Q: What does CCSD(T)//ωB97X-D3(BJ) give for the gas-phase dissociative ionization e⁻ + Ir(O)H2 → Ir(O)H⁺ + H + 2 e⁻ (remark: not checked against measurements; some of this molecule's thresholds have a large triples correction)?
A: The reaction threshold energy from thermochemistry at 0 K is 12.28 eV.

Task: estimate the r²SCAN ΔSCF on r²SCAN+rVV10 geometries result for a Hf atom (in Cl2HHf; bonded to H and 2 Cl, and to 2 O of the surface) of the adsorbed product of the step O-HfCl3* + H2 → O-HfHCl2* + HCl (earlier: HfCl4 binds at O-H and loses Cl as HCl) on α-cristobalite SiO2(101) with 4.9 single silanols per nm² (coverage 0.61 per nm²) (remark: not checked against measurements; the product may have lower forms; less sure for a transition metal in a compound).
Answer: XPS chemical shift of Hf 4f7/2 vs. Hf bonded to 4 Cl in HfCl4(g) -1.49 eV, initial-state contribution to the Hf 4f7/2 core-level shift relative to Hf bonded to 4 Cl in gas-phase HfCl4 -0.95 eV and Hf 4f7/2 final-state shift (screening part only) vs. Hf bonded to 4 Cl in HfCl4(g) -0.54 eV